At the HSE06 level, tetragonal NiCoLaP₂ (space group I4̄m2) (biaxial ε∥ = -1%, (001) plane) shows a mean atomic volume of 15.9 A^3/atom.